Calculations on In4N5Sc [I4/m] with PBEsol yield a hole mass (harmonic mean over directions) of 0.536 m_e, a shear modulus (Hill average) of 103.8 GPa, a Young's modulus (Hill average) of 262.1 GPa, an elastic constant C11 of 310.1 GPa and an elastic constant C12 of 120.5 GPa.

With MS-B86bl, we obtain for HNbPo2 [R3m] a hole mass (harmonic mean over directions) of 0.324 m_e.